Computed values

Calculations on Ge7Si3 [R3m] (+1.5% uniaxial strain along [0001]) with PBE yield a calculated energy band gap of 0.24 eV.